Calculated properties

According to PBEsol, orthorhombic HfSn2SiO8 (Cmmm, No. 65) has a static dielectric constant κ of 21.5.
According to r2SCAN, monoclinic BaHCl2 (P2/m, No. 10) has a static dielectric constant κ of 7.7.
At the r2SCAN level, rhombohedral SrAg2GeCl6 (R3, No. 146) shows a static dielectric constant κ of 16.5.
According to PBEsol, tetragonal ordered AlAs0.2Sb0.8 (I-4m2, No. 119) (remark: doubtful) has a static dielectric constant κ of 13.4.
According to PBEsol, tetragonal WBaSe4 (I41/amd, No. 141) (under biaxial strain of -1% in the (001) plane) (remark: doubtful) has a static dielectric constant κ of 10.7.
At the r2SCAN level, In2Al4P3As3 (P3m1) (on the lattice of Ga2Al4P3As3) shows a static dielectric constant κ of 10.2.
At the PBEsol level, monoclinic RbPS2 (Cc, No. 9) shows a static dielectric constant κ of 7.7.
At the r²SCAN+D3(BJ)-ATM level, tetragonal SnCdK2S4 (I-4, No. 82) (under an applied pressure of 2 GPa) shows a static dielectric constant κ of 10.4.
According to r2SCAN, hexagonal LuKO2 (P63/mmc, No. 194) (lattice parameters set to KYO2 values) has a static dielectric constant κ of 15.5.
According to PBEsol, rhombohedral Li2KSb (R-3m, No. 166) (remark: doubtful) has a static dielectric constant κ of 12.9.
According to PBEsol, tetragonal Cu2LuLaO2Se2 (P4mm, No. 99) (uniaxial strain ε = -1.6% along [100]) (remark: doubtful) has a static dielectric constant κ of 20.6.
At the r2SCAN level, 33R-carborundum (R3m, No. 160) (+3% (0001) biaxial strain, out-of-plane dimension fixed) shows a static dielectric constant κ of 10.3. In the lab, unstrained SiC (6H, P63mc) shows a static permittivity of 10 (300 K).
At the PBEsol level, KAgO2 (C2/c) (+1% biaxial strain in the (001) plane) shows a static dielectric constant κ of 6.5.
According to PBEsol, monoclinic Ca6Te2S3Se (C2, No. 5) has a static dielectric constant κ of 13.8.
According to r2SCAN, PbMg4SeTe4 (I4/mmm) (at 2 GPa) (remark: doubtful) has a static dielectric constant κ of 29.5.
According to r2SCAN, monoclinic Lu3LaN2Se2F2 (Cm, No. 8) (under biaxial strain of +1% in the (010) plane) has a static dielectric constant κ of 15.0.
At the PBEsol level, orthorhombic Zn3Cd2S2Se3 (Imm2, No. 44) (uniaxial strain ε = -0.75% along [010]) (remark: doubtful) shows a static dielectric constant κ of 10.4.
According to r²SCAN+D4, LiGaSe2 (I-42d) has a static dielectric constant κ of 8.0.
At the PBEsol level, LiCuAl2SeTe3 (P1) shows a static dielectric constant κ of 9.8.
According to PBEsol, Mg2CdZnS4 (R3m) (remark: doubtful) has a static dielectric constant κ of 28.0.
At the PBEsol level, rhombohedral KNbO3 (R3m) shows a static dielectric constant κ of 44.5. Experimentally, KNbO3 (perovskite, Amm2) has a static permittivity of 700 (298 K).
At the PBEsol level, Bi2GeO5 (Cmc21) shows a static dielectric constant κ of 31.5.
At the PBEsol level, trigonal BiZrLaO6 (P312, No. 149) (lattice parameters set to LaZrSbO6 values) shows a static dielectric constant κ of 20.1.
According to r2SCAN, monoclinic Al5P2AsBi2 (C2, No. 5) has a static dielectric constant κ of 12.3.
At the r²SCAN+D3(BJ)-ATM level, rhombohedral cadmium carbodiimide (R-3m, No. 166) (under biaxial strain of -1% in the (0001) plane) shows a static dielectric constant κ of 10.5.
At the r2SCAN level, monoclinic Zn2Mg2CdS2Te3 (Cm, No. 8) shows a static dielectric constant κ of 9.2.
At the r2SCAN level, hexagonal ordered Rb0.5Li0.5O (P63/mmc, No. 194) shows a static dielectric constant κ of 8.5.
According to PBEsol, MoWN4 (Pmm2) has a static dielectric constant κ of 14.4.
At the PBEsol level, tetragonal ZnAgCuSiS4 (I-4, No. 82) (remark: doubtful) shows a static dielectric constant κ of 9.9.
According to r2SCAN, RbScIn2I6 (R3) has a static dielectric constant κ of 12.5.
According to PBEsol, Cd2SiS4 (I-42m) (+1% uniaxial strain along [100]) has a static dielectric constant κ of 9.2.
At the r2SCAN level, Mg5S2Te3 (I-4m2) shows a static dielectric constant κ of 7.3.